Simulation summary

[DFT-r2SCAN] Cu3Zn2TaO6 (space group No. 12): net magnetic moment μ = 0.0 μ_B/atom
[DFT-HSE06] La3ThW6O24 (space group No. 1): maximum local magnetic moment = 0.33 μB, saturation magnetization = 0.02 T
[DFT-r2SCAN] L12 CoNi3: shear modulus G = 92 GPa, Young's modulus E = 241 GPa
[r²SCAN+rVV10] Hf4Te9 (space group No. 166): mean atomic volume = 31 Å^3/atom